First-principles data

## rhombohedral Cs4HgP2 (cesium mercury phosphide) [R-3m, rhombohedral]
r²SCAN results
direction-averaged hole mass mh (harmonic mean): 1.256 mₑ

## cubic KSrRhH6 (potassium strontium rhodium hydride) [F-43m, cubic], Ir replacing Rh, 1 out of 8
r²SCAN results
substitution energy: -0.60 eV